O33 Ru10 Sr11 (P-1), 99Ru nuclear gamma resonance (NGR) spectrum / DFT (r2SCAN) / average isomer shift relative to Ru metal -0.18 mm/s
Ru4 Sc5 Zr1 (P4/mmm), 99Ru nuclear gamma resonance (NGR) spectrum / DFT (r2SCAN) / average isomer shift relative to Ru metal -0.10 mm/s
Ga1 La3 Ru3 (Cmcm), 99Ru nuclear gamma resonance (NGR) spectrum / DFT (r2SCAN) / average isomer shift relative to Ru metal -0.02 mm/s
Ti2Ru5GeB2 (P4/mbm), 99Ru Mössbauer spectrum / DFT (r2SCAN) / average isomer shift relative to Ru metal -0.24 mm/s
Ga6 Ni1 Ru5 (Immm), 99Ru nuclear gamma resonance (NGR) spectrum / DFT (r2SCAN) / average isomer shift relative to Ru metal -0.60 mm/s
Bi1 La1 O7 Ru2 (Imma), 99Ru nuclear gamma resonance (NGR) spectrum / DFT (r2SCAN) / average isomer shift relative to Ru metal -0.32 mm/s
Ru6 Sn1 Ti5 (Immm), 99Ru nuclear gamma resonance (NGR) spectrum / DFT (r2SCAN) / average isomer shift relative to Ru metal -0.14 mm/s
Ru3 Ta2 (I4/mmm), 99Ru nuclear gamma resonance (NGR) spectrum / DFT (r2SCAN) / average isomer shift relative to Ru metal -0.12 mm/s
Hf4 Ru5 Ta1 (P4/mmm), 99Ru nuclear gamma resonance (NGR) spectrum / DFT (r2SCAN) / average isomer shift relative to Ru metal -0.09 mm/s
P2 Ru3 Ta1 (Pmc21), 99Ru nuclear gamma resonance (NGR) spectrum / DFT (r2SCAN) / average isomer shift relative to Ru metal -0.44 mm/s
Sc6FeRu5 (Immm), 99Ru Mössbauer spectrum / DFT (r2SCAN) / average isomer shift relative to Ru metal -0.10 mm/s
Sc6Ni2Ru (Immm), 99Ru Mössbauer spectrum / DFT (r2SCAN) / average isomer shift relative to Ru metal 0.05 mm/s
Ga1 Nb2 Ru5 Si2 (P4/mbm), 99Ru nuclear gamma resonance (NGR) spectrum / DFT (r2SCAN) / average isomer shift relative to Ru metal -0.34 mm/s
Nb2 Ru3 Zn1 (Cmmm), 99Ru nuclear gamma resonance (NGR) spectrum / DFT (r2SCAN) / average isomer shift relative to Ru metal -0.16 mm/s
Rh1 Ru4 Ta5 (P4/mmm), 99Ru nuclear gamma resonance (NGR) spectrum / DFT (r2SCAN) / average isomer shift relative to Ru metal 0.03 mm/s
Ir4 Nb4 Ru5 (I4/m), 99Ru nuclear gamma resonance (NGR) spectrum / DFT (r2SCAN) / average isomer shift relative to Ru metal 0.01 mm/s
Nb1 Ru6 Y5 (Immm), 99Ru nuclear gamma resonance (NGR) spectrum / DFT (r2SCAN) / average isomer shift relative to Ru metal -0.15 mm/s
Y2Ru5ZnB2 (P4/mbm), 99Ru Mössbauer spectrum / DFT (r2SCAN) / average isomer shift relative to Ru metal -0.27 mm/s
Fe1 Ru3 Si2 (P4/mmm), 99Ru nuclear gamma resonance (NGR) spectrum / DFT (r2SCAN) / average isomer shift relative to Ru metal -0.37 mm/s
B4 Ru10 Sc3 Ta3 (Amm2), 99Ru nuclear gamma resonance (NGR) spectrum / DFT (r2SCAN) / average isomer shift relative to Ru metal -0.14 mm/s
Hf1 Ru5 V4 (P4/mmm), 99Ru nuclear gamma resonance (NGR) spectrum / DFT (r2SCAN) / average isomer shift relative to Ru metal 0.07 mm/s
Sc6Ru5Pt (Cmmm), 99Ru Mössbauer spectrum / DFT (r2SCAN) / average isomer shift relative to Ru metal -0.14 mm/s
Al1 Mn2 Ru3 (Cmmm), 99Ru nuclear gamma resonance (NGR) spectrum / DFT (r2SCAN) / average isomer shift relative to Ru metal -0.20 mm/s
Ir1 Ru5 V4 (C2/m), 99Ru nuclear gamma resonance (NGR) spectrum / DFT (r2SCAN) / average isomer shift relative to Ru metal 0.04 mm/s